Pt₅TiMg₄ (space group P4/mmm, #123), (110) facet, 6.2 Å thick film
functional: HSE
calculated band gap Eg: 0.00 eV

Al₂GaBP₄ (space group P3m1, #156)
functional: HSE03
calculated band gap Eg: 1.36 eV

In₃NP₂ (space group Cmc2₁, #36)
functional: HISS
calculated band gap Eg: 0.47 eV

Al₂NP (space group R3m, #160), (112̄0) facet, 3.5 Å thick film
functional: HSE
calculated band gap Eg: 3.62 eV

Mo₂WTa (space group Imm2, #44)
functional: HSE
calculated band gap Eg: 0.00 eV

In₈Ag (space group I4/mmm, #139), (100) facet, 14.7 Å thick film
functional: HSE
calculated band gap Eg: 0.00 eV

K₄As₃PH₄ (space group P1, #1)
functional: HSE
calculated band gap Eg: 2.35 eV

SnPb₄Se₂Te₃ (space group Imm2, #44)
functional: HSE12s
calculated band gap Eg: 0.63 eV